DFT results

| Compound | System | Theory | Remark | Result |
|---|---|---|---|---|
| Y/Cl co-substituted polar orthorhombic ZrO₂, Y at 6.25% of the cation sublattice and Cl at 3.12% of the anion sublattice | zero external stress, random alloy modelled by one Zr₃₀Y₂O₆₂Cl₂ SQS | DFT (PBEsol) | not checked against measurements | ⟨ε∞⟩ 5.51 |
| a-In-Zn-O (cation ratio In:Zn = 1:2) | O atom (bonded to 1 In and 4 Zn; 2.44 Å from the defect) at interstitial H (charge +1; as a hydroxyl; nearest metals Zn at 2.4 Å, Zn at 2.5 Å, Zn at 2.6 Å, Zn at 2.7 Å and In at 2.7 Å) | HSE06 on r²SCAN geometries | such values missed their lab check; a learned potential made the glass | oxygen-17 quadrupolar coupling C_Q 2.59 MHz |